formula; symmetry; case; observed; method; remark; result
Hf2OS3; P21/m; carriers: electrons; -; HSE06; -; "HSE06 electron effective mass along the lightest direction 0.26 mₑ; assured DOS mass m_d* for electrons from HSE06 2.28 mₑ; HSE06 Fermi surface complexity factor for electrons 9.3; assured N_v*K* for electrons (HSE06) 5.6; minimum vertical separation between the two lowest conduction bands near the CBM (HSE06) 0.03 eV; min[E_CB2(k) − E_CB1(k)] for k near the CBM (HSE06, up to 5 eV) 0.03 eV"
CsHgGaSe3; C2/c; temperature: 300; -; r2SCAN+rVV10; -; κ_L along c at 300 K (r2SCAN-BTE) 0.29 W m-1 K-1
Ti5Sn3; P63/mcm; -; -; r²SCAN; -; K_0 114 GPa
Cs2BrCl5(001) slab; P2_1/m; -; -; r²SCAN; -; surface energy σ 0.11 J/m^2
YCo2Si2; I4/mmm; -; -; r²SCAN; -; "phonon-limited electrical resistivity at 300 K in the lowest-resistivity direction 7.91 μΩ·cm; ρ_max/ρ_min over crystal directions 2.09; Ziman resistivity ρ_e-ph at T = 77 K (r²SCAN) 1.20 μΩ·cm; temperature coefficient of resistivity (TCR) due to electron-phonon scattering at 300 K, calculated with r2SCAN 0.404 % per K; Drude relaxation time at 300 K (r2SCAN) 24.1 fs; intraband plasma energy at the r2SCAN level 4.09 eV"
KNa4Ca4V4O16F; I-4; -; -; r²SCAN; -; K_0 62 GPa
Sc3Ru4Sn(111) slab; P4/mmm; -; -; r²SCAN; -; surface energy σ 2.01 J/m^2
MgAl3GeN5; P2_1; -; -; r²SCAN; -; heat of formation -1.26 eV per atom
Cu3Au3Ta2Te8; R3m; temperature: 600, bands: hse06, carriers: electrons, doping: 19; -; AMSET without the carriers' screening of phonons (r2SCAN's bands fitted to HSE06's, with spin-orbit coupling); -; "μ_e (AMSET, 600 K) 15 cm² V⁻¹ s⁻¹; μ_e (AMSET, 600 K, second-best axis) 14 cm² V⁻¹ s⁻¹; relative contribution of polar optical phonons to electron scattering in the pure crystal at 600 K 78 %; electron POP scattering rate at 600 K (undoped crystal) 48.4 per ps; AMSET-calculated mobility at 600 K for an electron concentration of 10¹⁹ cm⁻³ 10 cm² V⁻¹ s⁻¹; σ (AMSET, n_e = 10¹⁹ cm⁻³, T = 600 K) 16 S/cm"
AgBi5Te2; R3m; -; -; r2SCAN+rVV10; -; "G 12 GPa; tensile modulus 33 GPa"
ZnAlON; R3m; -; -; r²SCAN; -; average volume per atom 10.9 Å³/atom
ZnBeTe2; I-42d; temperature: 300, mass of: Zn, mass: 24.3; -; Boltzmann equation in r2SCAN+rVV10, with Zn's mass set to 24.3; -; "wave-like tunneling fraction of the lattice thermal conductivity at 300 K from the Boltzmann transport equation in r2SCAN with the mass of one element altered 0.84 %; relative weight of four-phonon processes in the scattering of heat-conducting phonons at 300 K after changing the mass of one atomic species (r2SCAN Boltzmann transport) 18.5 %; phonon MFP at 50% κ_L accumulation at 300 K from the r2SCAN BTE with the atomic mass of one element modified 155.8 nm; κ_ph,a (300 K, r2SCAN BTE, modified mass for one atomic species) 33.37 W m-1 K-1; κ_L along b at 300 K (r2SCAN, phonon BTE, modified mass for one element) 33.37 W m-1 K-1; c-axis lattice thermal conductivity at 300 K from the Boltzmann transport equation in r2SCAN with the atomic mass of one element altered 29.29 W m-1 K-1"
Cs6LuScB4O12; P1; temperature: 300; -; Boltzmann equation in PET-MAD, on a structure that the potential relaxed and DFT didn't; -; "average phonon thermal conductivity at 300 K from Boltzmann transport with an ML potential 0.47 W m-1 K-1; MLIP-BTE lattice thermal conductivity κ_L in the best-conducting direction at 300 K 0.57 W m-1 K-1; lattice thermal conductivity along the least conductive direction at 300 K (BTE, machine-learned potential) 0.34 W m-1 K-1; κ_ph anisotropy ratio (max/min, 300 K, MLFF + BTE) 1.69; average isotopically pure lattice thermal conductivity at 300 K (BTE, machine-learning potential) 0.47 W m-1 K-1; mean ratio of phonon linewidth to phonon frequency at 300 K from the Boltzmann equation with MLIP force constants 6.65 %"
CdZn3Sb8; P21; temperature: 300; -; r2SCAN+rVV10; -; "lattice thermal conductivity along the most conductive direction at 300 K (BTE, r2SCAN) 4.62 W m-1 K-1; isotopically pure average lattice thermal conductivity at 300 K (r2SCAN, BTE) 4.35 W m-1 K-1; 4ph scattering rate Γ_4ph normalised by the total rate for heat-carrying modes at 300 K (BTE with r2SCAN force constants) 9.9 %; phonon MFP at 50% of cumulative κ_L at 300 K from the Boltzmann transport equation with r2SCAN 224.2 nm; r2SCAN phonon thermal conductivity in the a direction at 300 K from Boltzmann transport theory 4.62 W m-1 K-1; lattice thermal conductivity along the b axis at 300 K (BTE, r2SCAN) 4.60 W m-1 K-1"
AsTe2; P2_1/c; -; -; r2SCAN+rVV10; -; "G 11 GPa; tensile modulus 29 GPa"
BiMoN3; R3c; -; -; r²SCAN; -; average volume per atom 13.3 Å³/atom
CaB2O4(II); -; -; -; r²SCAN; without LO-TO splitting; maximum zone-center phonon frequency (no LO-TO splitting) 1458 cm-1
W2C(102) slab; Pbcn; -; W2C (phase not stated): work function = 3.8 eV; r²SCAN; -; work function φ 4.83 eV
orthorhombic antiperovskite Ba3SiO; -; temperature: 600, bands: hse06, carriers: electrons, doping: 19; -; AMSET without the carriers' screening of phonons (r2SCAN's bands fitted to HSE06's, with spin-orbit coupling); -; "AMSET thermopower at n = 10¹⁹ cm⁻³ and T = 600 K -290 uV/K; AMSET-calculated power factor (PF) at 600 K, maximised over electron concentration 7.9 μW/(cm K²); peak n-type thermoelectric power factor S²σ at 600 K along the most favorable axis, from AMSET 11.3 μW/(cm K²); best-to-worst-axis S²σ ratio at 600 K from AMSET, at the electron concentration that maximizes the best-axis S²σ 2.6; peak n-type ZT at 600 K with an assumed lattice thermal conductivity 0.27"
Pd3TiO8; Pm; temperature: 300; -; r²SCAN; -; κ_L along c at 300 K (r2SCAN-BTE) 10.26 W m-1 K-1
Ge4Te5; P-3m1; -; -; r²SCAN; -; "lowest principal value of ρ_e-ph at 300 K from the r2SCAN functional 60.10 μΩ·cm; r2SCAN electrical resistivity anisotropy ratio (max/min) 8.34; Ziman resistivity ρ_e-ph at T = 77 K (r²SCAN) 18.54 μΩ·cm; temperature coefficient of resistivity (TCR) due to electron-phonon scattering at 300 K, calculated with r2SCAN 0.342 % per K; Drude relaxation time at 300 K (r2SCAN) 7.0 fs; intraband plasma energy at the r2SCAN level 2.87 eV"
Sr10(AsO4)6(O2); P-3; temperature: 300; -; Boltzmann equation in the hybrid HSE06; -; "direction-averaged lattice thermal conductivity κ_lat at 300 K from the HSE06 phonon BTE 0.86 W m-1 K-1; lattice contribution to the thermal conductivity at 300 K, minimized over direction (Boltzmann equation, HSE06 hybrid functional) 0.81 W m-1 K-1; ratio of κ_L along the most conductive direction to that along the least conductive at 300 K (Boltzmann transport, HSE06) 1.16; average phonon broadening relative to mode frequency at 300 K from the BTE with the HSE06 hybrid functional 7.30 %; wave-like tunneling fraction of κ_L at 300 K from the Boltzmann transport equation with HSE06 55.00 %"
ZrRhAs; F-43m; carriers: holes; -; a model fitted to full electron-phonon transport (PBEsol, on bands fitted to HSE06's, with spin-orbit coupling); -; peak directionally averaged thermoelectric power factor for holes, predicted by a model fit to full matrix elements 22 μW/(cm K²)
Na2Li2SrBi2(0001) slab; R-3m; -; -; r2SCAN+rVV10; -; surface energy σ 0.31 J/m^2
Y2Co2C3; P-4m2; -; -; r²SCAN; -; magnetic moment 0.00 μB per atom
Sr3WO6; P43; -; -; r2SCAN+U; -; "theoretical density 6.22 g cm⁻³; energy relative to the most stable decomposition products 11 meV/atom"
Be3P2; I-42d; temperature: 300, bands: hse06, carriers: electrons, doping: 19; -; perturbation theory (r2SCAN); -; electronic contribution to the dielectric constant as entered in AMSET 9.3
CaPt2Be2(105) slab; I4/mmm; -; -; LDA; -; work function φ 3.63 eV
K16Na2Ni9O18; I4/mmm; -; -; r2SCAN+U; -; "theoretical density 2.88 g cm⁻³; energy relative to the most stable decomposition products 18 meV/atom"
K2FeO3; Cmcm; -; -; r2SCAN+U; -; magnetic moment 0.00 μB per atom
Pt2Be2Tl; I4/mmm; (001) surface; -; r²SCAN; perhaps lowered by a distortion; surface energy σ 0.36 J/m^2
WGaSi; P4/nmm; -; -; r²SCAN; -; "theoretical density 10.86 g cm⁻³; energy relative to the most stable decomposition products 132 meV/atom; cohesive energy of the solid 5.22 eV per atom; density of states at the Fermi level 0.58 per eV per atom"